1. Zr2TaIr (space group P42/mmc, no. 131): DFT (PBEsol) formation energy -0.44 eV per atom
2. AlAsO4 (space group F-43m, no. 216): r2SCAN+D3(BJ)-ATM formation energy -2.10 eV per atom [measured: AlAsO4 (P3121): formation enthalpy = -1431.1 kJ/mol (298.15 K)]
3. CsKIn2Cl6 (space group R3, no. 146): PBEsol+D3 formation energy -1.82 eV per atom
4. In2Al2As3N (space group Amm2, no. 38): PET-OMAD-S (machine-learned potential) formation energy -0.25 eV per atom
5. Hf2IrAl3 (space group R-3m, no. 166): r2SCAN meta-GGA formation energy -0.78 eV per atom
6. TiNiB4 (space group Cmmm, no. 65): HSE06 hybrid DFT (remark: doubtful: it includes the strain energy of another functional's geometry) formation energy -0.47 eV per atom
7. Zr2AuAs4 (space group P-4m2, no. 115): HSE06 hybrid DFT formation energy -0.80 eV per atom
8. RhZnCu4 (space group F-43m, no. 216): optB86b-vdW formation energy 0.05 eV per atom
9. LaCu2Al3 (space group P6/mmm): HSE06 hybrid DFT formation energy -0.50 eV per atom
10. Hf3TiMo2Pt2 (space group I4mm, no. 107): r2SCAN meta-GGA formation energy -0.66 eV per atom
11. TaW2Ru2 (space group I4/mmm, no. 139): MACE-MPA-0 (machine-learned potential) formation energy 0.09 eV per atom
12. CdRu2Al3 (space group P4/mmm, no. 123): r2SCAN meta-GGA formation energy -0.51 eV per atom
13. Na2ZnPbSeS3 (space group Cm): DFT (PBEsol) formation energy -0.63 eV per atom
14. Pt2Si (space group P4/nmm, no. 129): DFT-LDA (remark: doubtful: it includes the strain energy of another functional's geometry) formation energy -0.58 eV per atom [measured: Pt2Si (I4/mmm): formation enthalpy = -213 kJ/mol (298 K)]
15. Ga5AlN6 (space group C222, no. 21): HSE06 hybrid DFT formation energy -0.70 eV per atom
16. Li2RuIn (space group F-43m): r2SCAN meta-GGA formation energy -0.04 eV per atom